Calculated properties

[r²SCAN] TiAsTe (#71): Ti 3d electron count per atom (filled states) = 2.9, band center ε_3d − E_F of occupied Ti states = -1.99 eV, As 4s electron count per atom (filled states) = 1.7, band center ε_4s − E_F of occupied As states = -11.05 eV, As 4p electron count per atom (filled states) = 3.6, band center ε_4p − E_F of occupied As states = -3.30 eV
[r²SCAN] La2InN3 (#15): elastic tensor component C44 = 58.3 GPa, elastic tensor component C55 = 57.5 GPa, elastic tensor component C66 = 48.2 GPa, elastic tensor component C15 = -6.2 GPa, elastic tensor component C25 = -9.7 GPa, elastic tensor component C35 = 20.2 GPa
[r²SCAN] CrB-type NdGa: closest Ga–Ga contact distance = 2.62 Å, nearest-neighbour Nd–Ga distance = 3.16 Å
[r²SCAN] Y2NiIrGa4 (#38): mean Bader atomic volume of yttrium = 15.3 Å^3, mean Bader atomic volume of nickel = 16.5 Å^3, mean Bader atomic volume of iridium = 24.2 Å^3, mean Bader atomic volume of gallium = 17.7 Å^3
[r²SCAN] Zr6AgIn5 (#65): volume-normalised absorption cross-section of a small spherical particle in water over 400–700 nm = 15 μm²/μm³, volume-normalised absorption cross-section of a small spherical particle in water over 700–1350 nm = 7.2 μm²/μm³
[r²SCAN+rVV10] GdInBr6 (#5), 155Gd Mössbauer spectrum: δ(Gd) relative to the SmPd3 source = 0.51 mm/s, nuclear quadrupole coupling constant of gadolinium = 1.28 mm/s, electric field gradient V_zz at Gd = 2.90 ×10²¹ V/m², Gd-site field-gradient asymmetry parameter = 0.32
[r²SCAN] A15 V3Au (#223): mean Bader atomic volume of vanadium = 11.8 Å^3, mean Bader atomic volume of gold = 22.9 Å^3
[r²SCAN] BaNiZn3 (Pm-3m): N_5d(E_F) of Ba in states/(eV·Ba atom) = 0.69, N_3d(E_F) of Ni in states/(eV·Ni atom) = 0.30, N_3d(E_F) of Zn in states/(eV·Zn atom) = 0.004